Simulation summary

DFT (LDA) predicts that a bilayer of α-In2Se3 (fourfold side up) on α-In2Se3 (fourfold side down) midway between AbBcA BaCcB and AbBcA CbAaC stacking (+4% equibiaxial strain, bottom-up stacking notation, uppercase anions) (remark: not checked against measurements; rough, as the gap is nearly or fully closed) has a stacking energy with respect to AbBcA BaCcB of 33.65 meV per unit cell and an interlayer gap Δz between the interfacial atomic planes of 2.806 Å.